First-principles data

Calculations on Ca2Zn2CuAl (Cmcm) with r²SCAN (remark: doubtful) yield a ΔE_mix vs. P63/mmc Ca2Zn3Al and P63/mmc Ca2Cu3Al of 1.751 meV atom⁻¹.

Calculations on Ca4Zn3Cu3Al2 (Pm) with OFR2 (remark: doubtful: it includes the strain energy of another functional's geometry) yield a ΔE_mix vs. P63/mmc Ca2Zn3Al and P63/mmc Ca2Cu3Al of -1.443 meV atom⁻¹.